Simulation summary

According to harmonic transition-state theory on optB88-vdW//rev-vdW-DF2, the reaction CH3CH(CH3)OH* → CH3CH(CH2)OH* + H* on Ru(0001) precovered with 2.9 PF3 per nm² (1.02 nm² cell) (remark: the same calculation in rev-vdW-DF2 missed its lab check on clean surfaces' barriers; any barrier to entering the layer is left out; may be too fast, as any rise to the separated fragments isn't counted) has a log10 γ (reaction probability per gas-phase collision with the surface, no blocking by the layer, 300 °C) of -0.1.

At the harmonic transition-state theory on RPBE//rev-vdW-DF2 level, the elementary step Mo(CH₂CHCH₂)₄* → Mo(CH₂CHCH₂)₃* + CH₂CHCH₂* on Mo(110) at an O precoverage of 11.4 nm⁻² (1.75 nm² cell) (remark: the layer has a lower arrangement that the search missed; may be too fast, as any rise to the separated fragments isn't counted) shows a log10 γ (reaction probability per gas-phase collision with the surface, no blocking by the layer, 300 °C) of -35.1.

At the harmonic transition-state theory on RPBE//rev-vdW-DF2 level, the reaction Rh(EtCp)(cod)* → Rh(cyclo[CH2CH2CHCHCH2CHCHCH])(EtCp)* + H* on Rh(111) precovered with 5.7 CO per nm² (1.57 nm² cell, cod: 1,5-cyclooctadiene) (remark: the barrier may be too high, as the path starts above the reactants' lowest state; any barrier to entering the layer is left out; may be too fast, as any rise to the separated fragments isn't counted) shows a log10 γ (reaction probability per gas-phase collision with the surface, no blocking by the layer, 300 °C) of -14.5.